Simulation summary

gas-phase reaction Rh(acac)(C2H4)2 → Rh(acac)(C2H4) + C2H4, acac: acetylacetonato / PBE0-D3(BJ) / d_reactant(Rh-C), leaving ligand 2.101 Å / total Wiberg-Mayer bond order to the leaving ligand 1.10 / sum of Bader atomic charges over the leaving ligand in the reactant -0.05 e / non-ZPE-corrected dissociation energy to fragments in their unrelaxed geometries 229 kJ/mol
gas-phase reaction Rh(MeCp)(CO)2 → Rh(MeCp)(CO) + CO / PBE0-D3(BJ) / d_reactant(Rh-C), leaving ligand 1.849 Å / total Wiberg-Mayer bond order to the leaving ligand 1.02 / compliance-based force constant of the bond that breaks 332 N/m / sum of Bader atomic charges over the leaving ligand in the reactant -0.15 e / non-ZPE-corrected dissociation energy to fragments in their unrelaxed geometries 254 kJ/mol
gas-phase reaction Rh(allyl)(CO)3 → Rh(allyl)(CO)2 + CO / PBE0-D3(BJ) / d_reactant(Rh-C), leaving ligand 1.985 Å / total Wiberg-Mayer bond order to the leaving ligand 0.61 / compliance-based force constant of the bond that breaks 165 N/m / sum of Bader atomic charges over the leaving ligand in the reactant -0.12 e / non-ZPE-corrected dissociation energy to fragments in their unrelaxed geometries 109 kJ/mol
gas-phase reaction RhCp(CO)(CNMe) → RhCp(CNMe) + CO, CNMe: methyl isocyanide / PBE0-D3(BJ) / d_reactant(Rh-C), leaving ligand 1.829 Å / total Wiberg-Mayer bond order to the leaving ligand 1.10 / compliance-based force constant of the bond that breaks 355 N/m / sum of Bader atomic charges over the leaving ligand in the reactant -0.19 e / non-ZPE-corrected dissociation energy to fragments in their unrelaxed geometries 268 kJ/mol
gas-phase reaction RhCp(CO)(N2) → RhCp(N2) + CO / PBE0-D3(BJ) / d_reactant(Rh-C), leaving ligand 1.838 Å / total Wiberg-Mayer bond order to the leaving ligand 1.08 / compliance-based force constant of the bond that breaks 336 N/m / sum of Bader atomic charges over the leaving ligand in the reactant -0.17 e / non-ZPE-corrected dissociation energy to fragments in their unrelaxed geometries 245 kJ/mol